First-principles data

IrCuNi2Al4 (space group R-3m) by HISS+SOC -> volume 12.4 Å³ per atom